First-principles data

| Compound | System | Theory | Remark | Result |
|---|---|---|---|---|
| interstitial H in a heterostructure of amorphous HfO2 between TiN(001) electrodes | 3.2 Å inside the electrode from interface 1, 8.6×10¹³ per cm² | PBEsol | one site in one model; not checked against measurements | defect formation energy for electrons exchanged with the electrode Fermi level, with respect to H2 molecules 2.07 eV |
| one Al atom replacing Ti in the TiN(111)/o-Hf0.5Zr0.5O2/TiN(111) structure with 5.6 added O per nm² | in the electrode's outer plane at interface 1, at a site bonded to 3 N + 3 O, 6.3×10¹³ per cm² | HSE06 | one site in one model; run without spin; a hybrid's energy for a metal is a doubtful reference; not checked against measurements | ΔH_f at the electrode Fermi level vs. fcc Al and hcp Ti 1.29 eV |
| Mg on Si's site in a stack of amorphous SiO2 between Ru(0001) electrodes with 1.1 more O per nm² | 2.8 Å from the electrode's outer plane at interface 1, at a site bonded to 4 O, 10.5×10¹³ per cm² | r2SCAN | one site in one model; not checked against measurements | formation energy at the electrode's Fermi level (against hcp Mg and Si) 0.74 eV |
| N_i in the W(110)-electrode/amorphous HfO2/W(110)-electrode stack with 6.2 nm⁻² of excess O | 1.3 Å from the electrode's outer plane at interface 1, 8.8×10¹³ per cm² | PBEsol | one site in one model; includes a wider rearrangement of the stack; not checked against measurements | defect formation energy for electrons exchanged with the electrode Fermi level, with respect to N2 molecules -1.99 eV |
| O on N's site in a stack of amorphous HfO2 and amorphous SiO2 between TiN(001) electrodes with 1.7 more O per nm² | 4.2 Å inside the electrode from interface 1 (with the amorphous HfO2), at a site bonded to 6 Ti, 8.6×10¹³ per cm² | LAK | one site in one model; not checked against measurements | formation energy with E_F at the electrode Fermi level, relative to O2 and N2 molecules -1.67 eV |
| F on O's site in a stack of monoclinic HfO2(010) between Pt(111) electrodes | 2.4 Å from the electrode's outer plane at interface 1, at a site bonded to 2 Hf + 1 Pt, 9.4×10¹³ per cm² | HSE06 | one site in one model; run without spin; not checked against measurements | formation energy with E_F at the electrode Fermi level, relative to F2 and O2 molecules -1.19 eV |
| F_O in a stack of (010)-oriented m-ZrO2 between (001)-oriented TiN electrodes with an O excess of 5.5 nm⁻² | 2.0 Å from the electrode's outer plane at interface 1, at a site bonded to 1 Ti + 2 Zr, 9.2×10¹³ per cm² | r2SCAN | one site in one model; not checked against measurements | formation energy with E_F at the electrode Fermi level, relative to F2 and O2 molecules -0.83 eV |
| N vacancy in a sandwich of amorphous Al2O3 between TaN(001) electrodes | 4.4 Å inside the electrode from interface 1, at a site bonded to 6 Ta, 8.0×10¹³ per cm² | PBEsol | one site in one model; includes a wider rearrangement of the stack; not checked against measurements | defect formation energy for electrons exchanged with the electrode Fermi level, with respect to N2 molecules 1.14 eV |